Computed values

crystal, space group, system, functional, remark, result
monoclinic HfO2, P21/c, "C on O's site next to Ca on Hf's site, charge 0, spin 1, on the O site with 3 Hf at a mean 2.08 Å, about C1 symmetry", hybrid DFT (HSE06), such values missed their lab check; not corrected for spin contamination, DSS 17224 MHz; magnitude of the zero-field splitting parameter E (spin-spin contribution only) 164 MHz
AlAs, F-43m, under [211] uniaxial tensile stress, DFT (PBEsol), -, Cauchy stress at 15% tensile strain 13.3 GPa; Cauchy stress at 17.5% tensile strain 14.4 GPa; Cauchy stress at 20% tensile strain 14.9 GPa; Cauchy stress at 22.5% tensile strain 14.8 GPa; Cauchy stress at 25% tensile strain 14.0 GPa
SiH3 adsorbed on the Si-terminated Mo3Si(110) surface precovered with 14.8 Si atoms/nm², -, slab cell with a surface area of 1.35 nm², r2SCAN+rVV10//rev-vdW-DF2, the same calculation in rev-vdW-DF2 missed its lab check on clean surfaces; the surface itself rearranges; the layer has a lower arrangement that the search missed, formation energy referenced to gas-phase SiH4 and H2 -0.54 eV; adsorption energy penalty vs. the clean surface (positive = weaker binding) 0.78 eV
α-Al2O3, -, "Mg_Al–Cu_i complex, charge -1, spin 1/2, about C3 symmetry, nucleus: O with 3 Al at 1.79 to 1.88 Å and 1 Cu at 2.14 Å, 2.38 Å from the atom with the most spin, mean of 3 alike", hybrid DFT (HSE06), "this charge is never the stable one; the sign means little, as η is near 1", ¹⁷O quadrupolar coupling constant CQ 2.23 MHz; asymmetry parameter η 0.94
GaF3 (01-12) with one GaF3 unit added, -, "reaction Ga* + 3 F* + 2 HNMe2(g) → GaF(NMe2)2(g) + 2 HF(g) at the added Ga atom (originally bonded to 6 F), 2.01 nm² slab cell", rev-vdW-DF2//r2SCAN+rVV10, r2SCAN+rVV10 missed its lab check on which materials etch, ΔE_rxn per atom removed (overall reaction) 2.84 eV
the reaction Co(tmeda)Cl2* → CoCl2* + tmeda* on Co/Si-terminated CoSi(100) precovered with 5.1 CH3 per nm², -, "1.56 nm² cell, tmeda: tetramethylethylenediamine", r2SCAN+rVV10//rev-vdW-DF2, "the same calculation in rev-vdW-DF2 missed its lab check on clean surfaces' barriers; the energy of spin polarization is rev-vdW-DF2's; no saddle was found on the path; the slab's lower magnetic state isn't used; may be off by tenths of an eV, from the treatment of spin", Ea along the proposed path (from the adsorbed reactant) 0.43 eV
"SiO2 (amorphous, 4.1 surface OH per nm²)", -, "C atom (in C9H24HfN3; bonded to 3 H and N; one of 3 alike) of the adsorbed product of the step O-H* + Hf(NEtMe)4 → O-Hf(NEtMe)3* + HNEtMe, θ = 0.69 nm⁻²", r2SCAN ΔSCF on r2SCAN+rVV10 geometries, "not checked against measurements; one small patch, and a learned potential made the glass; the surface is metastable, as it has a lower form; the product may have lower forms", "core-level shift of C 1s, referenced to C bonded to 3 H and N in isolated Hf(NEtMe)4, mean of 4 such atoms 0.33 eV; initial-state C 1s binding energy shift vs. C bonded to 3 H and N in gas-phase Hf(NEtMe)4, mean of 4 such atoms 0.70 eV; final-state (screening) contribution to the C 1s core-level shift relative to C bonded to 3 H and N in gaseous Hf(NEtMe)4, a mean over 4 such atoms -0.37 eV"
amorphous In-Ga-O with In:Ga = 1:5, -, "O atom (bonded to 3 Ga; 3.14 Å from the defect) at interstitial H (charge -1; as a hydroxyl; nearest metals Ga at 2.2 Å, Ga at 2.3 Å, Ga at 2.3 Å, Ga at 2.6 Å and Ga at 2.7 Å)", DFT (r2SCAN), "not checked against measurements; a learned potential made the glass; metals trap two of the electrons, and in HSE06 such forms are almost never as stable as charge +1; includes a lasting rearrangement of the glass; without the cell's charged background, about 0.2 eV higher per unit of positive charge; with the core hole its sign may differ", initial-state O 1s core-level shift (CLS) from the mean O binding energy in the defect-free film 0.15 eV; change in the atom's initial-state O 1s binding energy on introducing the defect 0.09 eV